DFT results

compound	symmetry	method	energy separation between the two highest valence bands [eV]
Rb3Be2PaO6	P-3m1	r2SCAN	0.36
trigonal CdTc2O8	P-3m1, No. 164	r²SCAN+rVV10	0.00
orthorhombic Ag(NH3)2F·2NH3	Pnna, No. 52	r²SCAN+rVV10	0.00
monoclinic C3H4F3NO	P2_1/c, No. 14	r²SCAN+rVV10	0.00
Tl2InGaBr4	P2/m	r²SCAN+rVV10	0.56
Na2LiPSe4	I-4	r²SCAN+rVV10	0.00
orthorhombic LaGaOS2	Pca2_1, No. 29	r2SCAN	0.00
K2BaCeSe4	P2/m	r²SCAN+rVV10	0.12
trigonal RbTlPbF6	P312, No. 149	r2SCAN	1.28
rhombohedral LaY3(BO3)4	R32, No. 155	r2SCAN	0.16
monoclinic KBa2ReN4	P2_1, No. 4	r2SCAN	0.00
rhombohedral Sn3As2Te2S4	R-3m, No. 166	r²SCAN+rVV10	0.47
monoclinic ordered Ba0.75Ca0.25Te	P2/c, No. 13	r²SCAN+rVV10	0.00
CsKB2Br8	P-3	r²SCAN+rVV10	0.00
monoclinic K3Cu3Ta2Se8	C2/c, No. 15	r²SCAN+rVV10	0.00
Cs3PmAc2Se6	C2/m	r²SCAN+rVV10	0.00
orthorhombic Cs5TaS4Br2	Amm2, No. 38	r²SCAN+rVV10	0.00
Zr2NiPtSn2	Pm	r2SCAN	0.01
triclinic C10H10F2O4S2	P-1, No. 2	r²SCAN+rVV10	0.23
tetragonal Rb2Ca2AsP	P4mm, No. 99	r²SCAN+rVV10	0.02
KNaHg2Br6	R-3	r²SCAN+rVV10	0.00
monoclinic Al(SO4)(OH)	C2/c, No. 15	r2SCAN	0.25
rhombohedral Li4Dy3TmS8	R-3m, No. 166	r2SCAN	0.05
rhombohedral K2P	R-3m, No. 166	r²SCAN+rVV10	0.00